DFT results

H_i in amorphous InGaZnO$_4$ with a low mass density of 4.75 g/cm³ (168-atom sample no. 6) was studied in HSE06 + transition-state theory with r2SCAN prefactors (remark: a learned potential made the glass; the activation energy is too high, to judge by measurements), where its diffusion activation energy of the defect (charge state +1, 100–400 °C) equals 1.41 eV and its base-10 logarithm of the diffusivity prefactor D$_0$ in cm²/s in the +1 charge state, 100–400 °C equals -1.7.